amorphous Ga-Zn-O with Ga:Zn = 1:5, O atom (bonded to 3 Ga; 3.03 Å from the defect) at an O vacancy holding one H (charge +1; as H on metal; the missing O was bonded to 1 Ga and 3 Zn; nearest metals Ga at 1.8 Å, Zn at 2.1 Å, Zn at 2.6 Å, Zn at 2.8 Å and Ga at 3.2 Å) by r²SCAN (remark: such values missed their lab check; a learned potential made the glass) => ¹⁷O quadrupole coupling C_Q (eQV_zz/h) 4.51 MHz, EFG asymmetry parameter η 0.39
a-SnO2 with interstitial H, 156-atom sample no. 4 by r²SCAN (remark: a learned potential made the glass; not checked against measurements; the RPA puts such levels lower in energy) => (+1/-1) transition level below the conduction band minimum (most stable site for each charge state, hydride only for charge -1) -1.33 eV, thermodynamic (+1/-1) level measured downwards from the conduction band minimum, with the site optimized separately for each charge state -0.71 eV